First-principles data

| formula | symmetry | theory | ρ [g/cm^3] | mean nearest-neighbour distance [Å] | cell length a [Å] | c [Å] | average distance from the Ta site to its first coordination shell [Å] |
|---|---|---|---|---|---|---|---|
| hexagonal Ta6VSiC4 | P-6m2 | r2SCAN meta-GGA | 12.81 | 2.293 | 3.125 | 18.59 | 2.211 |